DFT results

vanadium nickel silicide (VNiSi) in P-62m, hexagonal; r²SCAN (remark: not the ground state); energy of formation: -0.6 eV/atom
Zr4SnS7Se3 in P3m1, trigonal; rev-vdW-DF2; energy of formation: -1.4 eV/atom
aluminum sulfide (Al3S4) in C2/m, monoclinic; GGA-PBEsol; energy of formation: -1.0 eV/atom
Pb3SnHgSe5 in R3m; HSE; energy of formation: -0.5 eV/atom
intermetallic Pt6Cu3AlIn2 in C2/m, monoclinic; GGA-PBEsol; energy of formation: -0.5 eV/atom
cesium magnesium phosphide (CsMgP) in P4/nmm, tetragonal; mBEEF; energy of formation: -0.7 eV/atom
Ta2MoSe2Te4 in P3m1, trigonal; PET-OMat-S (machine-learned potential) (remark: doubtful: it includes the strain energy of another functional's geometry); energy of formation: -0.4 eV/atom
intermetallic SrAuZn2Ga in I4mm, tetragonal; r²SCAN; energy of formation: -0.5 eV/atom
intermetallic Ti5In2 in C2/m, monoclinic; r²SCAN; energy of formation: -0.2 eV/atom
Bi2CF2 in P-3m1, trigonal; RPA@r²SCAN (remark: doubtful: it includes the strain energy of another functional's geometry); energy of formation: -0.6 eV/atom
intermetallic Ni2Cu3In5 in P3m1, trigonal; GGA-PBEsol; energy of formation: 0.2 eV/atom
intermetallic MnNi6Mg in P-6m2, hexagonal; GGA-PBEsol; energy of formation: -0.1 eV/atom
scandium tantalum carbide (Sc2TaC2) in C2/c, monoclinic; r²SCAN; energy of formation: -0.8 eV/atom
UIrGe2 in Immm; r²SCAN (remark: doubtful); energy of formation: -0.6 eV/atom
Y3LuS4Te2 in P-1, P-1 order with 36% unlike pairs; PET-OMAD-S+D3(BJ) (machine-learned potential); energy of formation: -1.9 eV/atom
strontium titanium platinum oxide (Sr2TiPtO6) in P4/mcc, tetragonal; optB88-vdW (remark: doubtful: it includes the strain energy of another functional's geometry); energy of formation: -2.7 eV/atom
HfZrSi2O8 in P422, tetragonal; GGA-PBEsol; energy of formation: -3.1 eV/atom
silver aluminum zirconium telluride (AgAlZrTe4) in I-4, tetragonal; BEEF-vdW; energy of formation: -0.4 eV/atom
intermetallic Zr3Bi2Sn in Cmcm, orthorhombic; PET-OMAD-S (machine-learned potential); energy of formation: -0.5 eV/atom
PbMgSe2 in P4/mmm; GGA-PBEsol; energy of formation: -0.8 eV/atom
In5GaN3Sb3 in Pmm2, orthorhombic; GGA-PBEsol; energy of formation: 0.2 eV/atom
GeBi4STe6 in P-3m1, trigonal; LDA (remark: doubtful: it includes the strain energy of another functional's geometry); energy of formation: -0.2 eV/atom
intermetallic La3Rh4Sn4 in Immm, orthorhombic; GGA-PBEsol; energy of formation: -0.7 eV/atom
Au4InSn2Sb in Pmm2; SCAN+rVV10 (remark: doubtful: it includes the strain energy of another functional's geometry); energy of formation: -0.2 eV/atom
calcium palladium gallium germanide (Ca3PdGa3Ge2) in P-62m, hexagonal; LDA (remark: doubtful: it includes the strain energy of another functional's geometry); energy of formation: -0.7 eV/atom
intermetallic CoCu3 in P4/nmm, tetragonal; r²SCAN+rVV10 (remark: doubtful: it includes the strain energy of another functional's geometry); energy of formation: 0.0 eV/atom
lithium rhodium hydride (Li3RhH6) in C2/m, monoclinic; MS2 (remark: doubtful: it includes the strain energy of another functional's geometry); energy of formation: -0.4 eV/atom
potassium cadmium silicide (K2CdSi) in Cmcm, orthorhombic; WC (remark: doubtful: it includes the strain energy of another functional's geometry); energy of formation: 0.0 eV/atom
intermetallic Ti8Cr in I4/mmm, tetragonal; mBEEF (remark: doubtful: it includes the strain energy of another functional's geometry); energy of formation: 0.1 eV/atom
Ti2Si in I4/mcm; HSE; energy of formation: -0.7 eV/atom
thallium gold sulfide (TlAuS2) in Cmcm, orthorhombic; PET-OMat-S (machine-learned potential); energy of formation: -0.2 eV/atom
ordered HgSi0.25Ge0.75 in Pmm2, orthorhombic; OFR2 (remark: doubtful: it includes the strain energy of another functional's geometry); energy of formation: 0.2 eV/atom